Simulation summary

Q: What does r2SCAN+rVV10 give for RaTe3 [P4bm]?
A: The magnetization M is 0.00 μB/atom.

Q: What does DFT (r2SCAN) give for SnSr2Tl2Zn [P3m1]?
A: The formation energy is -0.46 eV per atom.

Task: estimate the DFT (r2SCAN) result for Zr2W3B3 [P21/m].
Answer: average volume per atom 13.1 Å3/atom

Task: estimate the DFT (r2SCAN) result for BaCuO3Y [Pnma].
Answer: formation energy -2.66 eV per atom

Q: What does r2SCAN+rVV10 give for I11K2P7 [P1]?
A: The magnetization M is 0.00 μB/atom.

Task: estimate the DFT (r2SCAN) result for SnNb2O7 [Cm].
Answer: magnetization M 0.00 μB/atom

Task: estimate the r2SCAN+rVV10 result for IrO5W [Cc].
Answer: formation energy -1.70 eV per atom

Task: estimate the DFT (r2SCAN) result for BBeMg2N6PSi [P1].
Answer: density 3.28 g cm⁻³ and E_coh 5.35 eV per atom

Q: What does r2SCAN+rVV10 give for NiSi2Se5F [P-1] (remark: the magnetic order is undecided)?
A: The largest atom-resolved magnetic moment is 0.52 Bohr magnetons, the saturation magnetization is 0.00 T, the absolute value of the spin polarization at EF is 0.00 % and the energy of the lowest non-ferromagnetic order relative to the ferromagnetic state is 0.0 meV per magnetic atom.

Q: What does DFT (r2SCAN) give for BaPt5Sr3 [P-62m]?
A: The magnetization M is 0.00 μB/atom.

Q: What does DFT (r2SCAN) give for Pt4ThZr3 [Pmma]?
A: The density is 13.02 g cm⁻³, the energy relative to competing phases is 28 meV per atom, the E_coh is 6.92 eV per atom and the density of states at the Fermi level is 0.51 per eV per atom.

Task: estimate the DFT (r2SCAN) result for Mg3N4Ta2 [P6_3/mmc].
Answer: average volume per atom 11.6 Å3/atom

Q: What does DFT (r2SCAN) give for W2Be2C3 [P63/mmc]?
A: The shear elastic modulus is 279.3 GPa and the Young's modulus E is 650 GPa.

Task: estimate the hybrid DFT (HSE06) result for As2CaO6 [P-31m].
Answer: computed minimum direct energy gap 6.01 eV

Task: estimate the hybrid DFT (HSE06) result for FeK4Te3 [P1] (remark: the magnetic order is undecided).
Answer: magnetization M 0.25 μB/atom

Task: estimate the r2SCAN+U+rVV10 result for CuFeIn2O5 [P-6m2].
Answer: density 6.29 g cm⁻³ and energy relative to competing phases 15 meV per atom